* Ni-doped tetragonal (P42/nmc) Hf0.5Zr0.5O2 with Ni on 6.25% of cation sites and compensating vacancies on 3.12% of O sites, stress-free, one quasi-random Hf15Zr15Ni2O62 cell: r²SCAN (remark: not checked against measurements; the tetragonal cell is distorted, and is tetragonal only on average) mean high-frequency relative permittivity 4.86
* P42/nmc tetragonal HfO2:(Y,F), Y on 12.5% of cation sites, F on 6.25% of anion sites, stress-free, one quasi-random Hf28Y4O60F4 cell: LDA (remark: not checked against measurements; the tetragonal cell is distorted, and is tetragonal only on average) mean high-frequency relative permittivity 4.93
* Sr-doped tetragonal (P42/nmc) ZrO2 with Sr on 6.25% of cation sites and compensating vacancies on 3.12% of O sites, clamped to the polar phase's (001) plane at 0% biaxial strain, in its own lowest orientation, one quasi-random Zr30Sr2O62 cell: LDA (remark: not checked against measurements) mean high-frequency relative permittivity 5.40
* polar orthorhombic (Pca21) Hf0.5Zr0.5O2 with La on 3.12% of the cation sites, Al on 3.12% of the cation sites and compensating vacancies on 1.56% of the O sites, stress-free, one quasi-random Hf15Zr15LaAlO63 cell: PBEsol (remark: not checked against measurements) mean high-frequency relative permittivity 5.28
* Si-doped t-HfO2 (P42/nmc) with 6.25% cation substitution and 3.12% of O sites vacant, the vacancies left uncompensated, stress-free, one quasi-random Hf30Si2O62 cell: r²SCAN (remark: not checked against measurements; the tetragonal cell is distorted, and is tetragonal only on average; the cell is held, and may deform if free) mean high-frequency relative permittivity 4.99
* La-doped tetragonal (P42/nmc) Hf0.5Zr0.5O2 with La on 6.25% of cation sites and compensating vacancies on 1.56% of O sites, clamped to the polar phase's (001) plane at -1% biaxial strain, in its own lowest orientation, one quasi-random Hf15Zr15La2O63 cell: r2SCAN+rVV10 (remark: not checked against measurements; the tetragonal cell is distorted, and is tetragonal only on average) mean high-frequency relative permittivity 4.88
* m-phase ZrO2 (P21/c), Nb dopant at 12.5% of cation sites, compensating cation vacancies at 3.12% of cation sites, stress-free, one quasi-random Zr27Nb4O64 cell: r2SCAN+rVV10 (remark: not checked against measurements) mean high-frequency relative permittivity 5.02
* tetragonal ZrO2 (P42/nmc), clamped to the polar phase's (101) plane at 0% biaxial strain, in its own lowest orientation: LDA (remark: not checked against measurements) mean high-frequency relative permittivity 5.59
* tetragonal (P42/nmc) ZrO2 co-doped with Y on 6.25% and Ce on 3.12% of the cation sites, with compensating vacancies on 1.56% of the O sites, stress-free, one quasi-random Zr29Y2CeO63 cell: PBEsol (remark: not checked against measurements) mean high-frequency relative permittivity 5.58
* P21/c Hf0.5Zr0.5O2 with 12.5% of the cations replaced by Ga and 12.5% by Nb, stress-free, one quasi-random Hf12Zr12Ga4Nb4O64 cell: r2SCAN+rVV10 (remark: not checked against measurements) mean high-frequency relative permittivity 4.88
* polar orthorhombic (Pca21) Hf0.5Zr0.5O2 with Ga on 18.8% of the cation sites and compensating vacancies on 4.69% of the O sites, stress-free, one quasi-random Hf13Zr13Ga6O61 cell: PBEsol (remark: not checked against measurements) mean high-frequency relative permittivity 5.11
* Pca2₁ Hf0.5Zr0.5O2 with 3.12% Co on cation sites, compensated by vacancies on 1.56% of O sites, stress-free, one quasi-random Zr16Hf15CoO63 cell: PBEsol (remark: not checked against measurements) mean high-frequency relative permittivity 5.35
* Pca2₁ ZrO2 with 12.5% Fe on cation sites, compensated by vacancies on 3.12% of O sites, stress-free, one quasi-random Zr28Fe4O62 cell: r2SCAN+rVV10 (remark: not checked against measurements) mean high-frequency relative permittivity 5.17
* In,Nb-codoped polar orthorhombic ZrO2 (Pca2₁) with 6.25% In and 6.25% Nb on the cation sites, stress-free, one quasi-random Zr28In2Nb2O64 cell: PBEsol (remark: not checked against measurements) mean high-frequency relative permittivity 5.60
* Ce-doped tetragonal HfO2 (P42/nmc) with 6.25% of the cation sites substituted, clamped to the polar phase's (111) plane at +1% biaxial strain, in its own lowest orientation, one quasi-random Hf30Ce2O64 cell: LDA (remark: not checked against measurements; the tetragonal cell is distorted, and is tetragonal only on average) mean high-frequency relative permittivity 5.35
* Al,V-codoped polar orthorhombic HfO2 (Pca2₁) with 3.12% Al and 3.12% V on the cation sites, stress-free, one quasi-random Hf30AlVO64 cell: r2SCAN+rVV10 (remark: not checked against measurements) mean high-frequency relative permittivity 4.82